Ga4SbAs3 [No. 215]; r²SCAN; Frohlich binding (hole): 4 meV; Frohlich binding (electron): 1 meV
Ag2CdSiS4 [No. 31]; r²SCAN; Frohlich binding (hole): 41 meV; Frohlich binding (electron): 19 meV
kesterite Ag2ZnSiSe4; r²SCAN; Frohlich binding (hole): 21 meV; Frohlich binding (electron): 9 meV
trigonal tellurium; r²SCAN; Frohlich binding (hole): 1 meV; Frohlich binding (electron): 1 meV
YSc3O6 [No. 11]; r²SCAN; Frohlich binding (hole): 226 meV; Frohlich binding (electron): 185 meV
β-gallium(III) selenide [No. 9]; r²SCAN; Frohlich binding (hole): 25 meV; Frohlich binding (electron): 12 meV
rock-salt cadmium sulfide [No. 225]; r²SCAN; Frohlich binding (hole): 54 meV; Frohlich binding (electron): 31 meV
anhydrite (CaSO4) [Cmcm]; r²SCAN; Frohlich binding (hole): 489 meV; Frohlich binding (electron): 163 meV
boron subphosphide [No. 166]; r²SCAN; Frohlich binding (hole): 3 meV; Frohlich binding (electron): 3 meV
Ga3AlP4 [No. 215]; r²SCAN; Frohlich binding (hole): 13 meV; Frohlich binding (electron): 11 meV
monoclinic Sr2ScSbO6; r²SCAN; Frohlich binding (hole): 345 meV; Frohlich binding (electron): 158 meV
α-tellurium dioxide [No. 92]; r²SCAN; Frohlich binding (hole): 219 meV; Frohlich binding (electron): 145 meV
half-Heusler titanium cobalt antimonide [No. 216]; r²SCAN; Frohlich binding (hole): 17 meV; Frohlich binding (electron): 21 meV
tetragonal zinc diphosphide; r²SCAN; Frohlich binding (hole): 5 meV; Frohlich binding (electron): 9 meV
BaCa2MgSi2O8 [No. 147]; r²SCAN; Frohlich binding (hole): 536 meV; Frohlich binding (electron): 144 meV
BiGaO3 [No. 54]; r²SCAN; Frohlich binding (hole): 170 meV; Frohlich binding (electron): 85 meV
Ag2In2Te3S [No. 5]; r²SCAN; Frohlich binding (hole): 9 meV; Frohlich binding (electron): 4 meV
CsMgAs [P4/nmm]; r²SCAN; Frohlich binding (hole): 38 meV; Frohlich binding (electron): 25 meV
Lu2Si2O7 [C2/m]; r²SCAN; Frohlich binding (hole): 405 meV; Frohlich binding (electron): 147 meV
W7MoSe16 [No. 187]; r²SCAN; Frohlich binding (hole): 1 meV; Frohlich binding (electron): 1 meV
boron disulfide [No. 14]; r²SCAN; Frohlich binding (hole): 30 meV; Frohlich binding (electron): 18 meV
double perovskite barium indium tantalate; r²SCAN; Frohlich binding (hole): 261 meV; Frohlich binding (electron): 319 meV
Ag3P11 [No. 8]; r²SCAN; Frohlich binding (hole): 1 meV; Frohlich binding (electron): 2 meV
In3GaP4 [No. 215]; r²SCAN; Frohlich binding (hole): 13 meV; Frohlich binding (electron): 5 meV